Computed values

We ran DFT (r2SCAN) on N2O3Zr8 in C2/m, #12 and found that its modulus of rigidity (G) is 103 GPa and its E is 260 GPa.
We ran r2SCAN+U on Fe11O12 in P-1 and found that its modulus of rigidity (G) is 68 GPa and its E is 180 GPa.
We ran r2SCAN+U on Li7W5O16 (lithium tungsten oxide) in P-1, #2 and found that its modulus of rigidity (G) is 46 GPa and its E is 117 GPa.
When Cu2GeSTe2 in Cc, #9 is calculated with r2SCAN+rVV10, the modulus of rigidity (G) is 26 GPa and the E is 68 GPa.
We ran DFT (r2SCAN) on GaGeMgN3 in Cc, #9 and found that its modulus of rigidity (G) is 98 GPa and its E is 247 GPa.
We ran DFT (r2SCAN) on trirutile MgO6Sb2 and found that its modulus of rigidity (G) is 107 GPa and its E is 270 GPa.
We ran r2SCAN+rVV10 on A-La2O3 and found that its modulus of rigidity (G) is 46 GPa and its E is 122 GPa.
We ran DFT (r2SCAN) on Ag2GaBS4 in I-4 and found that its modulus of rigidity (G) is 22 GPa and its E is 59 GPa.